Calculated properties

We ran DFT-PBE on the (100) facet of vanadium(II) sulfide (VS) (space group Pnma, No. 62) (5.8 Å slab) and found that its average nearest-neighbor distance is 2.302 angstrom, its film thickness (nucleus to nucleus) is 6.166 angstrom and its minimum distance between any two atoms is 2.273 angstrom.
When a sheet of HfSnSe4 (space group P2/m) (2 layers) is calculated with r2SCAN+D3(BJ), the average nearest-neighbor distance is 2.677 angstrom, the distance between the outermost atomic planes is 9.401 angstrom and the average interlayer spacing is 6.260 angstrom.
We ran DFT-PBE on the (11-20) surface of CoCu (space group R-3m) (6.2 Å film) and found that its average nearest-neighbor distance is 2.412 angstrom, its film thickness (nucleus to nucleus) is 5.016 angstrom and its minimum distance between any two atoms is 2.317 angstrom.
We ran DFT-PBE on the (110) zinc blende indium monoantimonide surface (9.4 Å slab) and found that its average nearest-neighbor distance is 2.858 angstrom, its film thickness (nucleus to nucleus) is 7.660 angstrom and its minimum distance between any two atoms is 2.846 angstrom.
We ran DFT-PBEsol on the (010) surface of PtNiGe2 (space group P21/c) (8.9 Å film) and found that its average nearest-neighbor distance is 2.395 angstrom, its film thickness (nucleus to nucleus) is 7.902 angstrom and its minimum distance between any two atoms is 2.315 angstrom.
We ran DFT-PBEsol on the (100) surface of ThCo2Sn2 (space group P4/nmm) (4.4 Å film) and found that its average nearest-neighbor distance is 2.469 angstrom, its film thickness (nucleus to nucleus) is 3.583 angstrom and its minimum distance between any two atoms is 2.326 angstrom.
When a slab cut parallel to the (100) plane of HfTiSi2 (≈7-Å-thick layer with the outermost Ti substituted by V, indices in the ordered crystal's lattice basis) is calculated with DFT-PBE, the average nearest-neighbor distance is 2.488 angstrom, the distance between the outermost atomic planes is 5.771 angstrom and the dNN between a substituted site and the rest of the film is 2.425 angstrom.
We ran DFT-PBE on the (11-20) SrSnSe2 surface (space group R-3m, No. 166) (6.6 Å slab) and found that its average nearest-neighbor distance is 3.006 angstrom, its film thickness (nucleus to nucleus) is 4.267 angstrom and its minimum distance between any two atoms is 2.907 angstrom.
We ran DFT-PBEsol on the (10-10) facet of lutetium monosulfide (LuS) (space group P63/mmc, No. 194) (9.4 Å slab) and found that its average nearest-neighbor distance is 2.647 angstrom, its film thickness (nucleus to nucleus) is 8.235 angstrom and its minimum distance between any two atoms is 2.619 angstrom.
When the (0001) facet of yttrium sesquioxide (Y2O3) (space group R-3c, No. 167) (7.6 Å slab) is calculated with DFT-PBE, the average nearest-neighbor distance is 2.164 angstrom, the film thickness (nucleus to nucleus) is 5.919 angstrom and the minimum distance between any two atoms is 2.072 angstrom.
We ran DFT-PBEsol on the (110) γ-TaNO surface (3.7 Å slab) and found that its average nearest-neighbor distance is 1.907 angstrom, its film thickness (nucleus to nucleus) is 2.960 angstrom and its minimum distance between any two atoms is 1.858 angstrom.
When the (100) surface of LaMnRuSi2 (space group I-4m2) (6.1 Å film) is calculated with DFT-PBEsol, the average nearest-neighbor distance is 2.509 angstrom, the film thickness (nucleus to nucleus) is 4.169 angstrom and the minimum distance between any two atoms is 2.304 angstrom.
When the (100) facet of permingeatite (Cu3SbSe4) (11.3 Å slab) is calculated with DFT (r2SCAN) (remark: doubtful: the cell's symmetry or starting geometry may have kept it from a lower structure), the average nearest-neighbor distance is 2.377 angstrom, the film thickness (nucleus to nucleus) is 10.75 angstrom and the minimum distance between any two atoms is 2.285 angstrom.
We ran DFT-PBEsol on a 2D slab of W3Se5S and found that its average nearest-neighbor distance is 2.468 angstrom, its distance between the outermost atomic planes is 3.398 angstrom, its lattice parameter along the a axis is 5.629 angstrom, its average distance d_avg from Se to the 3 nearest atoms is 2.526 angstrom and its average distance d_avg from S to the 3 nearest atoms is 2.395 angstrom.
We ran DFT (r2SCAN) on the (010) WZrSi2 surface (space group Pmc21, No. 26) (10.0 Å slab) and found that its average nearest-neighbor distance is 2.486 angstrom, its film thickness (nucleus to nucleus) is 8.974 angstrom and its minimum distance between any two atoms is 2.345 angstrom.
When the (111) L12 Fe3Pd surface (space group Pm-3m, No. 221) (4.2 Å slab) is calculated with DFT-PBEsol, the average nearest-neighbor distance is 2.440 angstrom, the film thickness (nucleus to nucleus) is 2.397 angstrom and the minimum distance between any two atoms is 2.385 angstrom.
When the (11-20) CoAgAl4 surface (space group R-3m, No. 166) (6.2 Å slab) is calculated with DFT-PBE, the average nearest-neighbor distance is 2.432 angstrom, the film thickness (nucleus to nucleus) is 4.412 angstrom and the minimum distance between any two atoms is 2.365 angstrom.
We ran DFT-PBE on the (001) HfTa2C3 surface (space group Immm, No. 71) (9.6 Å slab) and found that its average nearest-neighbor distance is 2.212 angstrom, its film thickness (nucleus to nucleus) is 8.091 angstrom and its minimum distance between any two atoms is 2.126 angstrom.
When the (11-20) CaAl2Si2 surface (space group P-3m1, No. 164) (4.1 Å slab) is calculated with DFT-PBEsol, the average nearest-neighbor distance is 2.560 angstrom, the film thickness (nucleus to nucleus) is 2.431 angstrom and the minimum distance between any two atoms is 2.460 angstrom.
When the (010) InGa2AlP4 surface (space group Cm, No. 8) (5.9 Å slab) is calculated with DFT (r2SCAN), the average nearest-neighbor distance is 2.351 angstrom, the film thickness (nucleus to nucleus) is 4.463 angstrom and the minimum distance between any two atoms is 2.294 angstrom.
When the (11-20) Pt2Ni2GeSi surface (space group P3m1, No. 156) (7.8 Å slab) is calculated with DFT-PBEsol, the average nearest-neighbor distance is 2.338 angstrom, the film thickness (nucleus to nucleus) is 6.220 angstrom and the minimum distance between any two atoms is 2.241 angstrom.
We ran DFT-PBE on the (0001) Sr3CrN3 surface (space group P63/m, No. 176) (5.3 Å slab) (remark: doubtful) and found that its average nearest-neighbor distance is 2.089 angstrom, its film thickness (nucleus to nucleus) is 2.588 angstrom and its minimum distance between any two atoms is 1.729 angstrom.
We ran DFT-PBE on the (100) surface of SrAuSi3 (space group I4mm) (4.5 Å film) and found that its average nearest-neighbor distance is 2.666 angstrom, its film thickness (nucleus to nucleus) is 2.617 angstrom and its minimum distance between any two atoms is 2.479 angstrom.
We ran DFT-PBEsol on the (100) Y3Au2 surface (space group P4/mbm, No. 127) (12.1 Å slab) and found that its average nearest-neighbor distance is 2.911 angstrom, its film thickness (nucleus to nucleus) is 9.975 angstrom and its minimum distance between any two atoms is 2.861 angstrom.
We ran PBE+D3(BJ) on a 2D slab of Zr2N2ClBr (space group R3m, No. 160) (2 layers thick) and found that its average nearest-neighbor distance is 2.364 angstrom, its distance between the outermost atomic planes is 15.87 angstrom and its average interlayer spacing is 9.473 angstrom.
We ran DFT-PBEsol on the (100) InAl2As3 surface (space group I-4m2, No. 119) (6.2 Å slab) and found that its average nearest-neighbor distance is 2.493 angstrom, its film thickness (nucleus to nucleus) is 4.737 angstrom and its minimum distance between any two atoms is 2.452 angstrom.
We ran DFT (LDA) on the (100) TiNbO4 surface (space group P-421m, No. 113) (7.0 Å slab) and found that its average nearest-neighbor distance is 1.871 angstrom, its film thickness (nucleus to nucleus) is 6.565 angstrom and its minimum distance between any two atoms is 1.811 angstrom.
We ran DFT-PBEsol on the (010) Al3PAs2 surface (space group Cc, No. 9) (6.0 Å slab) and found that its average nearest-neighbor distance is 2.378 angstrom, its film thickness (nucleus to nucleus) is 4.491 angstrom and its minimum distance between any two atoms is 2.330 angstrom.
When the (110) Cd3SSe2 surface (space group Cmc21, No. 36) (12.7 Å slab) is calculated with DFT-PBE, the average nearest-neighbor distance is 2.583 angstrom, the film thickness (nucleus to nucleus) is 12.30 angstrom and the minimum distance between any two atoms is 2.477 angstrom.
We ran DFT-PBEsol on the (10-10) hcp zinc metal surface (space group P63/mmc, No. 194) (11.3 Å slab) and found that its average nearest-neighbor distance is 2.586 angstrom, its film thickness (nucleus to nucleus) is 9.274 angstrom and its minimum distance between any two atoms is 2.586 angstrom.
When a sheet of Sn3Se2S2O2 is calculated with DFT-PBEsol, the average nearest-neighbor distance is 2.334 angstrom, the distance between the outermost atomic planes is 3.352 angstrom, the lattice parameter along the a axis is 6.101 angstrom, the lattice parameter b is 6.104 angstrom, the average distance d_avg from Se to the 3 nearest atoms is 2.677 angstrom and the average distance d_avg from O to the 3 nearest atoms is 2.129 angstrom.
When the (10-10) surface of delafossite InCuO2 (space group R-3m) (5.8 Å film) is calculated with DFT-PBE, the average nearest-neighbor distance is 1.890 angstrom, the film thickness (nucleus to nucleus) is 5.685 angstrom and the minimum distance between any two atoms is 1.761 angstrom.